1. rocksalt PbSe in Fm-3m, No. 225, N interstitial: HSE06 (remark: this charge state isn't settled) minimum N–Se interatomic distance in charge state +1 1.75 Å